{"formula": "Al2CuNi", "sg": "Fm-3m, no. 225", "case": "Al-site Zn, 1/16 substitution", "xc": "DFT-r2SCAN", "DOS within ~0.4 eV of E_F [states/eV per atom]": 0.240}
{"formula": "RuV2(10-10) surface", "sg": "P-3m1, no. 164", "case": "thickness t = 10.7 Å", "xc": "DFT-r2SCAN", "average nearest-neighbor distance ⟨d_NN⟩ [Å]": 2.409, "film thickness measured between the outermost atomic centers [Å]": 9.148, "shortest interatomic distance [Å]": 2.289}
{"formula": "GaPtCoTi", "case": "slab cut parallel to the (100) plane, around 10 Å in thickness", "xc": "HISS", "electron work function [eV]": 4.39}
{"formula": "Cd5ZnS2Te4", "sg": "Pm", "case": "neutral Zn interstitial, 24-atom cell, from the pure elements", "xc": "DFT-HSE06", "ΔE_f [eV]": 2.22}
{"formula": "GaTi2C", "sg": "R3m, no. 160", "case": "C-site B, 1/7 substitution", "xc": "DFT-HSE06", "DOS within ~0.4 eV of E_F [states/eV per atom]": 0.284}
{"formula": "Pt6IrFe(100) surface", "sg": "I4/mmm, no. 139", "case": "thickness t = 9.6 Å", "xc": "HISS", "magnetic moment per atom [μ_B/atom]": 0.78}
{"formula": "ScU3Cu8Si8", "sg": "I4mm", "xc": "DFT-PBEsol", "ΔH_f [eV atom⁻¹]": -0.30}
{"formula": "GaAgScLa", "case": "slab cut parallel to the (110) plane, thickness ≈ 13 Å, Sn substituted for the outermost Ga", "xc": "DFT-r2SCAN", "electron work function [eV]": 3.19}
{"formula": "GaLaN2", "sg": "P3_121, no. 152", "xc": "SOGGA", "ΔH_f [eV atom⁻¹]": -1.01}
{"formula": "Al4Nb2Y", "sg": "I4/mmm, no. 139", "case": "neutral Y-on-Al antisite, 28-site supercell", "xc": "optB88-vdW", "remark": "doubtful: the average over energy may be far from the value at the Fermi level itself, and can even change the other way", "DOS within ~0.4 eV of E_F [states/eV per atom]": 0.601}
{"formula": "ordered Sn0.5Ge0.25Si0.25", "sg": "Cm, no. 8", "case": "neutral Ge-on-Si antisite (site 1 of 3), 24-atom cell, μ_i = μ_i(pure element)", "xc": "MACE-MPA-0 (machine-learned potential)", "ΔE_f [eV]": -0.21}
{"formula": "LaYMg2Cd4", "sg": "P4/mmm", "xc": "GAM", "DOS within ~0.4 eV of E_F [states/eV per atom]": 0.651, "E_mix (ref. LaYCd6 and LaYMg6, both P4/mmm) [meV/atom]": -26.96}
{"formula": "Sn2HfSe6", "sg": "R-3, no. 148", "case": "ultrathin sheet, thickness of 2 layers", "xc": "r2SCAN+D3(BJ)", "cleavage energy [J/m2]": 0.31}
{"formula": "CuSrSF(100) surface", "sg": "P4/nmm, no. 129", "case": "thickness t = 17.5 Å", "xc": "SG4", "E_vac − E_VBM [eV]": 3.59}
{"formula": "AlGa2Te3", "sg": "C2/m, no. 12", "case": "neutral Xe interstitial, 36-site supercell", "xc": "DSH", "calculated largest energy gap near the Fermi level [eV]": 1.315, "calculated HOMO-LUMO energy gap ΔE_HL [eV]": 1.315}
{"formula": "NbTi2Mg(110) surface", "sg": "P4/mmm, no. 123", "case": "thickness t = 11.7 Å", "xc": "r2SCAN+SOC", "calculated E_g [eV]": 0.00}
{"formula": "HgBaAsF", "sg": "P4/nmm, no. 129", "xc": "DFT-r2SCAN", "ΔH_f [eV atom⁻¹]": -1.92}
{"formula": "ReTl2Cl2Br4", "sg": "C2/m, no. 12", "xc": "DFT-HSE06", "remark": "not the ground state", "volume [Å³/atom]": 31.4}
{"formula": "Pt2BaSb2(110) surface", "sg": "C2/m, no. 12", "case": "thickness t = 14.3 Å", "xc": "DFT-HSE06", "electron work function [eV]": 3.86}
{"formula": "InMnCsCl6", "sg": "P312, no. 149", "xc": "vdW-DF2", "magnetic moment per atom [μ_B/atom]": 0.56}
{"formula": "Sn4CdTe5", "sg": "I4/mmm, no. 139", "xc": "PET-OMat-S (machine-learned potential)", "isotropic shear modulus μ (Hill approximation) [GPa]": 20.44, "modulus of elasticity (Hill average) [GPa]": 52.42, "stiffness matrix element C11 [GPa]": 64.15, "stiffness matrix element C12 [GPa]": 39.46, "stiffness matrix element C13 [GPa]": 15.14, "stiffness matrix element C33 [GPa]": 93.86}
{"formula": "NbPt7", "sg": "C2/m", "case": "neutral H interstitial, 32-atom cell", "xc": "DFT-HSE06", "DOS within ~0.4 eV of E_F [states/eV per atom]": 0.523}
{"formula": "WSSe", "sg": "Pmma, no. 51", "case": "ultrathin sheet, 1-layer slab", "xc": "r2SCAN+D3(BJ)", "E_vac − E_VBM [eV]": 5.57}
{"formula": "US2O9", "sg": "P-1, no. 2", "xc": "DFT-PBEsol", "calculated largest energy gap near the Fermi level [eV]": 2.388, "calculated HOMO-LUMO energy gap ΔE_HL [eV]": 2.388}